{"compound": "Mo2W2S7Te", "space_group": "P3m1", "system": "under uniaxial strain of +1.6% in the [11-20] direction", "method": "HSE06+D3", "volume [Å³ per atom]": 18.8}
{"compound": "Sc3RhCo2Ge3", "space_group": "Amm2", "method": "SevenNet-l3i5 (machine-learned potential)", "volume [Å³ per atom]": 15.8}
{"compound": "Nb2Co3Zn2", "space_group": "R-3m", "system": "non-spin-polarized", "method": "HISS", "theoretical band gap [eV]": 0.00}
{"compound": "C10H18", "space_group": "P2_1/c", "method": "HSE06+D3", "shortest distance from H to its first shell of neighbours [Å]": 1.092, "longest distance from H to its first shell of neighbours [Å]": 1.101}
{"compound": "cubic perovskite RbMnCl3", "measured": "RbMnCl3 (hexagonal, hexagonal BaTiO3 type, P63/mmc): formation enthalpy = -224.7 kcal/mol (298 K, solution calorimetry)", "method": "revTPSS", "remark": "doubtful: it includes the strain energy of another functional's geometry", "energy of formation [eV per atom]": -1.54}
{"compound": "N", "space_group": "C222_1", "method": "r²SCAN+D3(BJ)", "median energy of the optical transitions [eV]": 12.07}
{"compound": "La3S4", "space_group": "R-3m", "method": "rVV10", "density of states within about 0.2 eV of the Fermi level [states/eV per atom]": 0.350, "shear modulus (Hill average) [GPa]": 12.95, "Young's modulus (Hill average) [GPa]": 34.90, "elastic constant C11 [GPa]": 88.11, "elastic constant C12 [GPa]": 31.91, "elastic constant C13 [GPa]": 22.59}
{"compound": "CCl3F3Si", "space_group": "C2/m", "system": "under uniaxial strain of +0.8% in the [100] direction", "method": "r²SCAN+D3(BJ)-ATM", "remark": "doubtful", "hole mass (harmonic mean over directions) [m_e]": 2.784}
{"compound": "HfTa", "space_group": "Pm-3m", "system": "(001) in-plane biaxial strain of -1.5%", "method": "DFT-HSE06", "density of states within about 0.2 eV of the Fermi level [states/eV per atom]": 1.578, "mean Fermi velocity [10⁵ m/s]": 4.632, "mean in-plane stress, positive in tension [GPa]": 1.643}
{"compound": "PbCdF4", "space_group": "P4/mmm", "method": "DFT-PBEsol", "remark": "doubtful: two programs disagree under PBEsol", "transverse speed of sound in a polycrystal [km/s]": 1.837, "elastic Debye temperature [K]": 250.6}
{"compound": "Ca2TiSnO6", "space_group": "Fm-3m", "system": "on the lattice of Pb2TiSnO6", "method": "HSEsol", "theoretical band gap [eV]": 4.60}
{"compound": "In2Al3As4Sb", "space_group": "Imm2", "system": "constrained to the Ga2Al3As4Sb lattice", "method": "DFT-PBEsol", "shear modulus (Hill average) [GPa]": 29.65, "Young's modulus (Hill average) [GPa]": 79.90, "Poisson's ratio (Hill average)": 0.347, "longitudinal speed of sound in a polycrystal [km/s]": 5.006, "transverse speed of sound in a polycrystal [km/s]": 2.420}
{"compound": "Fe5In", "space_group": "P4/mmm", "method": "DFT-PBEsol", "spin polarisation near the Fermi level [%]": -9.53, "largest spin moment on one atom [μB]": 2.343, "orbital moment of the most magnetic element [μB]": 0.052}
{"compound": "zinc blende MnTe", "measured": "MnTe (zincblende, F-43m): band gap = 3.2 eV (film, metastable, MBE-grown)", "method": "DFT-PBEsol", "theoretical band gap [eV]": 0.00}
{"compound": "Ru4Si3Ge", "space_group": "R3", "method": "DFT-PBEsol", "elastic constant C33 [GPa]": 399.5, "elastic constant C44 [GPa]": 96.08, "Poisson's ratio (Hill average)": 0.296, "longitudinal speed of sound in a polycrystal [km/s]": 6.399, "transverse speed of sound in a polycrystal [km/s]": 3.447, "elastic Debye temperature [K]": 484.8}
{"compound": "RuIr2Co2", "space_group": "P-3m1", "system": "ferromagnetic alignment", "method": "PBEsol+SOC", "net moment [μB per atom]": 0.64}